First-principles data

r²SCAN+D3(BJ) run on Na2PdH6 [No. 225], +3% [001] uniaxial strain, lateral dimensions fixed finished: low-frequency dielectric constant = 6.9
DFT-r2SCAN run on CaGeF6 [R-3] finished: low-frequency dielectric constant = 4.9
DFT-r2SCAN run on Cs4HFBr2 [No. 10] finished: low-frequency dielectric constant = 7.2
DFT-r2SCAN run on Ag2PtF6 [R-3], +2.25% shear strain between [1-100] and [0001] finished: low-frequency dielectric constant = 6.4
DFT-PBEsol run on Mg4SSe2Te [No. 115], uniaxially strained by -1.6% along [110] finished: low-frequency dielectric constant = 7.5
DFT-PBEsol run on LuMoN3 [No. 63] (remark: doubtful) finished: low-frequency dielectric constant = 23.5
r²SCAN+D3(BJ)-ATM run on CaMg2CdO4 [Cmmm], -3% biaxial strain in the (001) plane finished: low-frequency dielectric constant = 25.5
r²SCAN+D3(BJ)-ATM run on AlP [No. 136], +3% isotropic strain within the (100) plane finished: low-frequency dielectric constant = 9.7; vs experimental value: unstrained AlP (zincblende, F-43m): static permittivity 9.8 (298 K)
DFT-PBEsol run on Mg5HgO6 [C2/m] finished: low-frequency dielectric constant = 17.6
DFT-PBEsol run on NaKTl2Br4 [No. 65] finished: low-frequency dielectric constant = 11.9
DFT-r2SCAN run on BaSnO3 [No. 62] finished: low-frequency dielectric constant = 12.5; vs experimental value: BaSnO3 (Pm-3m): static permittivity 18 (298 K, at 2.5 MHz)
DFT-r2SCAN run on Ba6Se3TeS2 [C2/m], -2% biaxial strain in the (001) plane finished: low-frequency dielectric constant = 12.9